First-principles data

Calculations on an O vacancy in amorphous InGaZnO4 (cooled at 270 K/ps) (168-atom sample no. 3) with r²SCAN (remark: a learned potential made the glass; not checked against measurements) yield an average site energy over all O sites, referenced to the lowest-energy configuration found, q = +2, local relaxation only of 1.56 eV and a standard deviation of the energy among all O sites at charge state +2 after local relaxation only of 0.83 eV. With r²SCAN, we obtain for an O vacancy in amorphous In-Ga-Zn oxide (In:Ga:Zn = 1:3:2) (168-atom sample no. 2) (remark: a learned potential made the glass; not checked against measurements) an average site energy over all O sites, referenced to the lowest-energy configuration found, q = +2, local relaxation only of 1.98 eV and a standard deviation of the energy among all O sites at charge state +2 after local relaxation only of 0.91 eV.